| Crystal | Case | Theory | Remark | ΔE‡ relative to the separated reactants [eV] | Activation barrier relative to the adsorbed state [eV] | ΔE‡ shift of the TS level by the inhibitor (inhibited − uninhibited, best site on each) [eV] |
|---|---|---|---|---|---|---|
| clean (111) facet of Cu | reaction Ru(tmm)(CO)3 → Ru(tmm)(CO)2* + CO* (Ru(tmm)(CO)3 = tricarbonyl(trimethylenemethane)ruthenium) at a full inhibitor layer of 1,2,4-triazole (bound by triazole → C2H2N3* + ½ H2; 5.4 per nm²), less one molecule per cell,, 1.48 nm² supercell | optB88-vdW//r2SCAN+rVV10 | not checked against measurements; a spectator ligand has slipped on or left its metal; from a constrained structure, not a true saddle; the inhibitors move aside, over an unknown barrier | 1.15 | 1.86 | 1.19 |